Al7GaN4P4 (P1) by r2SCAN -> alloy formation enthalpy from the Cm parent compounds Ga2NP and Al2NP 19.18 meV per atom